{"compound": "TiN", "space_group": "Fm-3m", "system": "Bi migration by the vacancy mechanism, on Ti's site, paired with a vacancy of Ti", "method": "r²SCAN", "Bader atomic charge of bismuth in the transition-state configuration [e]": 1.68, "magnetic moment of Bi at the transition state [μ_B]": 0, "saddle-point relaxation volume [Å^3]": 17.3, "d_min(Bi-N) at the TS [Å]": 2.19}
{"compound": "IrSi", "space_group": "Pnma", "system": "Bi on Ir's site", "method": "r²SCAN", "net Bader charge of bismuth [e]": 0.48, "magnetic moment on the Bi atom [μ_B]": 0, "relaxation volume [Å^3]": 16.6, "shortest bismuth-silicon distance [Å]": 2.72, "shortest bismuth-iridium distance [Å]": 2.77}
{"compound": "TiC", "space_group": "Fm-3m", "system": "Bi migration by the vacancy mechanism, on Ti's site, paired with a vacancy of Ti", "method": "r²SCAN", "Bader atomic charge of bismuth in the transition-state configuration [e]": 1.14, "magnetic moment of Bi at the transition state [μ_B]": 0, "saddle-point relaxation volume [Å^3]": 17.2, "d_min(Bi-C) at the TS [Å]": 2.21}
{"compound": "diamond-cubic Ge", "system": "Bi–H complex (Bi_Ge–H_i), at the measured lattice, charge 0, atom: Bi with 4 Ge at 2.69 to 3.02 Å, part of the defect", "method": "r²SCAN", "net Bader charge on Bi in the ground state [e]": 0.12}
{"compound": "Bi atom occupying an Ru site in amorphous Ru37Ta37N26", "system": "site average", "method": "r²SCAN", "remark": "a learned potential made the glass", "Bi Bader charge [e]": -0.12, "volume of the Bader basin of Bi [Å^3]": 20.2, "local magnetic moment of Bi [μ_B]": 0, "first-neighbour distance of the Bi atom [Å]": 2.68}